Calculated properties

the reaction Ru(dmpd)2* → Ru(CH3C(CH)CHC(CH2)CH3)(dmpd)* + H* on Ru(10-15) precovered with 1.2 dmpd per nm², 1.69 nm² cell, dmpd: 2,4-dimethylpentadienyl; harmonic transition-state theory on RPBE//rev-vdW-DF2 (remark: an adsorbed state may be short-lived; may be too fast, as any rise to the separated fragments isn't counted; the reactant is unbound in this method, so this means little); log10 kf(200 °C) in s⁻¹ 10.9; log10 kf(300 °C) in s⁻¹ 11.3; log10 kf(400 °C) in s⁻¹ 11.6
CHCCHCO* fragmentation step giving CHCCH* + CO* on an Rh(100) slab; harmonic transition-state theory on r2SCAN+rVV10//rev-vdW-DF2 (remark: the same calculation in rev-vdW-DF2 missed its lab check on barriers); log10 kf(200 °C) in s⁻¹ 6.6; log10 kf(300 °C) in s⁻¹ 7.7; log10 kf(400 °C) in s⁻¹ 8.5; log10 of the reverse rate constant in s⁻¹ at 300 °C, per site at unit coverages 0.5; log10 of the reactive sticking coefficient at 300 °C 0.0
splitting of an adsorbed CHCCHC molecule into 2 CHC adspecies on Ir(100); harmonic transition-state theory on rev-vdW-DF2 (remark: this method missed its lab check on barriers); log10 kf(200 °C) in s⁻¹ -0.3; log10 kf(300 °C) in s⁻¹ 2.1; log10 kf(400 °C) in s⁻¹ 3.9; log10 of the reverse rate constant in s⁻¹ at 300 °C, per site at unit coverages -1.1
reaction MoH2Cp2* + O* → MoH2(cyclo[CCHCHCHCH])(Cp)* + OH* on Mo(110) precovered with 6.8 O per nm², supercell area of 1.75 nm²; harmonic transition-state theory on RPBE//rev-vdW-DF2 (remark: an adsorbate's ring lies on the surface, and has nearly left its metal; may be too fast, as any rise to the separated fragments isn't counted); log10 k_fwd (s⁻¹ per site, unit coverages) at 200 °C -3.3; log10 k_fwd (s⁻¹ per site, unit coverages) at 300 °C -0.5; log10 k_fwd (s⁻¹ per site, unit coverages) at 400 °C 1.6